DFT results

one added water molecule (whole or as two hydroxyls) in amorphous In-Zn oxide (In:Zn = 1:5), mean over sites beside voids | HSE06 (remark: a learned potential made the glass; not checked against measurements, and a related check on crystals missed) | dissociation energy ΔE_diss (intact molecule → two hydroxyls) -0.92 eV
single water molecule incorporated molecularly or as two hydroxyl groups in melt-quenched amorphous InGaZnO₄ (270 K/ps), at a site beside a void where it rests at charge 0 as two hydroxyls, with O bonded to Zn at 2.00 Å, Zn at 2.06 Å, Ga at 2.11 Å, and O bonded to Zn at 2.06 Å, In at 2.11 Å | HISS (remark: a learned potential made the glass; not checked against measurements, and a related check on crystals missed; one site in one model) | dissociation energy ΔE_diss (intact molecule → two hydroxyls) -0.21 eV
one added water molecule (whole or as two hydroxyls) in amorphous In-Zn oxide (In:Zn = 1:2), at a site beside a void where it rests at charge 0 as two hydroxyls, with O bonded to Zn at 2.07 Å, Zn at 2.09 Å, In at 2.19 Å, and O bonded to Zn at 2.17 Å, In at 2.20 Å, Zn at 2.21 Å | r²SCAN (remark: a learned potential made the glass; not checked against measurements, and a related check on crystals missed; one site in one model) | dissociation energy ΔE_diss (intact molecule → two hydroxyls) -0.60 eV
one added water molecule (whole or as two hydroxyls) in amorphous In-Ga-Zn oxide (In:Ga:Zn = 2:1:3), at a site beside a void where it rests at charge 0 as two hydroxyls, with O bonded to Zn at 2.03 Å, Zn at 2.23 Å, In at 2.27 Å, and O bonded to Ga at 1.89 Å, Zn at 1.99 Å, Zn at 2.20 Å | DD-PBE0 (remark: a learned potential made the glass; not checked against measurements, and a related check on crystals missed; one site in one model; includes a lasting rearrangement of the glass) | dissociation energy ΔE_diss (intact molecule → two hydroxyls) -1.74 eV
absorbed moisture (a single H2O, molecular or as two -OH groups) in amorphous indium-gallium-zinc oxide with a metal atom ratio of 4:1:1, at a site beside a void where it rests at charge 0 as two hydroxyls, with O bonded to Ga at 2.04 Å, In at 2.34 Å, In at 2.38 Å, and O bonded to In at 2.21 Å, In at 2.24 Å, In at 2.28 Å | HISS (remark: a learned potential made the glass; not checked against measurements, and a related check on crystals missed; one site in one model) | dissociation energy ΔE_diss (intact molecule → two hydroxyls) -0.44 eV
absorbed moisture (a single H2O, molecular or as two -OH groups) in amorphous indium-gallium-zinc oxide with a metal atom ratio of 2:1:2, at a site beside a void where it rests at charge 0 as two hydroxyls, with O bonded to Ga at 2.10 Å, Zn at 2.19 Å, In at 2.28 Å, and O bonded to Ga at 1.92 Å, Zn at 2.20 Å, In at 2.22 Å | r²SCAN (remark: a learned potential made the glass; not checked against measurements, and a related check on crystals missed; one site in one model) | dissociation energy ΔE_diss (intact molecule → two hydroxyls) -0.10 eV
absorbed moisture (a single H2O, molecular or as two -OH groups) in amorphous indium-gallium-zinc oxide with a metal atom ratio of 1:3:2, at a site beside a void where it rests at charge 0 as two hydroxyls, with O bonded to Zn at 2.03 Å, Zn at 2.07 Å, In at 2.17 Å, and O bonded to Zn at 1.98 Å, Ga at 2.03 Å | r²SCAN (remark: a learned potential made the glass; not checked against measurements, and a related check on crystals missed; one site in one model; includes a lasting rearrangement of the glass) | dissociation energy ΔE_diss (intact molecule → two hydroxyls) -0.39 eV
one added water molecule (whole or as two hydroxyls) in amorphous In-Ga-Zn oxide (In:Ga:Zn = 1:3:6), at a site beside a void where it rests at charge 0 as two hydroxyls, with O bonded to Zn at 1.95 Å, Zn at 1.99 Å, Ga at 2.29 Å, and O bonded to Zn at 1.95 Å, Zn at 2.02 Å | HISS (remark: a learned potential made the glass; not checked against measurements, and a related check on crystals missed; one site in one model) | dissociation energy ΔE_diss (intact molecule → two hydroxyls) -0.03 eV
absorbed moisture (a single H2O, molecular or as two -OH groups) in amorphous indium-gallium-zinc oxide with a metal atom ratio of 2:3:1, at a site beside a void where it rests at charge 0 as two hydroxyls, with O bonded to Ga at 2.08 Å, In at 2.20 Å, In at 2.36 Å, and O bonded to In at 2.11 Å, In at 2.22 Å | HSE06 (relaxed in HSE06) (remark: a learned potential made the glass; not checked against measurements, and a related check on crystals missed; one site in one model) | dissociation energy ΔE_diss (intact molecule → two hydroxyls) -0.47 eV
absorbed moisture (a single H2O, molecular or as two -OH groups) in amorphous indium-gallium-zinc oxide with a metal atom ratio of 3:1:1, at a site beside a void where it rests at charge 0 as two hydroxyls, with O bonded to Zn at 2.05 Å, In at 2.10 Å, In at 2.53 Å, and O bonded to In at 2.19 Å, In at 2.22 Å, In at 2.33 Å | HSE06 (relaxed in HSE06) (remark: a learned potential made the glass; not checked against measurements, and a related check on crystals missed; one site in one model) | dissociation energy ΔE_diss (intact molecule → two hydroxyls) -0.58 eV
absorbed moisture (a single H2O, molecular or as two -OH groups) in amorphous indium-gallium-zinc oxide with a metal atom ratio of 4:2:3, at a site beside a void where it rests at charge 0 as two hydroxyls, with O bonded to In at 2.21 Å, In at 2.24 Å, Zn at 2.44 Å, and O bonded to In at 2.17 Å, In at 2.21 Å | DD-PBE0 (remark: a learned potential made the glass; not checked against measurements, and a related check on crystals missed; one site in one model) | dissociation energy ΔE_diss (intact molecule → two hydroxyls) -0.37 eV
one added water molecule (whole or as two hydroxyls) in amorphous In-Zn oxide (In:Zn = 5:1), at a site beside a void where it rests at charge 0 as two hydroxyls, with O bonded to Zn at 2.01 Å, Zn at 2.06 Å, In at 2.16 Å, and O bonded to In at 2.25 Å, In at 2.27 Å, In at 2.28 Å | r²SCAN (remark: a learned potential made the glass; not checked against measurements, and a related check on crystals missed; one site in one model; includes a lasting rearrangement of the glass) | dissociation energy ΔE_diss (intact molecule → two hydroxyls) -0.53 eV